Calculated properties

Heusler SnNi$_2$Li was studied in r²SCAN, where its unscreened plasma energy of free electrons equals 6.50 eV, its lowest plasmon equals 15.17 eV, its plasmonic quality −ε1/ε2 at 633 nm equals 0.41, its sunlight absorbed by an opaque piece equals 39 %, its daylight through a 10 nm film equals 42 % and its mean interband ε2 from 800 to 2500 nm equals 9.5. Y3Cu2Zn4 (C2/m) was studied in r²SCAN, where its unscreened plasma energy of free electrons equals 4.74 eV, its least unscreened plasma energy over polarisations equals 4.35 eV, its lowest plasmon equals 12.88 eV, its plasmonic quality −ε1/ε2 at 633 nm equals 1.3, its sunlight absorbed by an opaque piece equals 30 % and its daylight through a 10 nm film equals 48 %.